First-principles data

When arsenic incorporated on the nitrogen sublattice (site 2 of 4) in NbW4CN4 in #156 (substitution level 1/16) is calculated with hybrid DFT (HSE06), the density of states within about 0.4 eV of the Fermi energy is 0.213 states/eV per atom.
We ran DFT-PBEsol on neutral interstitial niobium in Nb3C2 in #167 (carbon-rich, 40 atoms/cell) and found that its defect formation enthalpy ΔHf is 7.00 eV.
When copper incorporated on the aluminum sublattice (3-fold site) in Mg3FeAl9Si5 in #189 (substitution level 1/18) is calculated with DFT (r2SCAN), the substitution energy is 0.25 eV.
We ran DFT (r2SCAN) on a neutral ruthenium vacancy in RuPdSi4 in #166 (24 atoms/cell) and found that its density of states within about 0.4 eV of the Fermi energy is 0.329 states/eV per atom.
When Fe5Ag3PtNi in #25 is calculated with DFT-PBEsol, the mean atomic volume is 13.4 A^3/atom.
When a (10-10)-oriented surface of Al3PAs2 in #186 (3.4 Å thick film) is calculated with hybrid DFT (HSE06), the ionization potential is 6.16 eV.
We ran DFT-PBEsol on the (110) surface of Sc5PdNi4 in P4/mmm (8.9 Å film) and found that its computed E_gap is 0.00 eV.
When ordered Ba0.5Ca0.5PtGa in #12 is calculated with MACE-MPA-0 (machine-learned potential), the mean atomic volume is 24.3 A^3/atom.